Calculated properties

Ta2Ni3PdAu2 intermetallic [C222] by SevenNet-0 (machine-learned potential) → largest normal-mode wavenumber at the simulation cell's Brillouin-zone center 218.4 cm^-1, energy relative to the composition-weighted average of TaPd2Au and TaNi2Au in their I4/mmm forms 32.79 meV per atom
Hf2SnN4 [Cmcm] by PET-OMAD-S (machine-learned potential) → largest normal-mode wavenumber at the simulation cell's Brillouin-zone center 710.8 cm^-1
GeScBiTe4 [I-4m2] by PBEsol → largest normal-mode wavenumber at the simulation cell's Brillouin-zone center 218.5 cm^-1
Pt4Se3SO16 [Imm2] by SevenNet-0 (machine-learned potential) (remark: doubtful: it relaxed to a cell whose proportions differ from the given one's by over 8%) → largest normal-mode wavenumber at the simulation cell's Brillouin-zone center 1006 cm^-1, energy relative to the composition-weighted average of PtSeO4 and PtSO4 in their Cmcm forms -0.737 meV per atom
La2Y6AgAu3 [I4mm] by MACE-MPA-0 (machine-learned potential) → largest normal-mode wavenumber at the simulation cell's Brillouin-zone center 126.6 cm^-1, energy relative to the composition-weighted average of LaY3Ag2 and LaY3Au2 in their P4/mmm forms -0.711 meV per atom
Sn2PbMg2Se2Te3 [Immm] by PET-MAD-S 1.6 (machine-learned potential) → largest normal-mode wavenumber at the simulation cell's Brillouin-zone center 223.3 cm^-1
Pb2SiO4 [Pnma] by MACE-MPA-0 (machine-learned potential) → largest normal-mode wavenumber at the simulation cell's Brillouin-zone center 875.5 cm^-1
Sr3PbBa2B2N6 [I4mm] by PET-MAD-S 1.6 (machine-learned potential) → largest normal-mode wavenumber at the simulation cell's Brillouin-zone center 1640 cm^-1, energy relative to the composition-weighted average of Sr2BaBN3 and Pb2BaBN3 in their P4/mmm forms -26.72 meV per atom
Y7ScO12 [Pm] by PBEsol → largest normal-mode wavenumber at the simulation cell's Brillouin-zone center 594.1 cm^-1
barium aluminum gallium oxide (BaAlGaO4) [P63] by SevenNet-0+D3(BJ) (machine-learned potential) → largest normal-mode wavenumber at the simulation cell's Brillouin-zone center 905.2 cm^-1
HfTiIr2Ni4Ge4 [I4mm] by SevenNet-0 (machine-learned potential) → largest normal-mode wavenumber at the simulation cell's Brillouin-zone center 320.7 cm^-1
Cu3AgCd2Si2S4Te4 [C2] by PET-OMAD-S+D3(BJ) (machine-learned potential) → largest normal-mode wavenumber at the simulation cell's Brillouin-zone center 464.1 cm^-1, energy relative to the composition-weighted average of Cu2CdSiS2Te2 and Ag2CdSiS2Te2 in their Fmm2 forms 2.712 meV per atom